Simulation summary

2H-carborundum, substitutional palladium impurity at the silicon site, sublattice concentration 1/24 by r²SCAN => lattice constant a 3.096 Å, lattice constant c 5.048 Å, mean distance from the doped site to its 4 nearest neighbours 2.078 Å, change in volume per atom 1.343 %
monoclinic Pb1 S1 Sn1 Te1(0 1 0) slab [P2<sub>1</sub>/m, #11], thickness t = 6.5 Å by r²SCAN => electron affinity 3.95 eV